Simulation summary

## α-quartz silicon(IV) oxide, silicon-site silver (AgSi), total magnetization (μB): 2 for q = +1, 1 for q = 0
hybrid DFT (HSE06) results
remark: the same atoms are lower as another defect; such values missed their lab check
emission width at 0 K (electron capture at charge +1): 0.54 eV